Simulation summary

[r2SCAN+U] MgMn19O20 (space group C2/m): formation enthalpy = -2.0 eV atom⁻¹
[PBE] Tm2NiSiO6 (space group P2_1/c): formation enthalpy = -2.8 eV atom⁻¹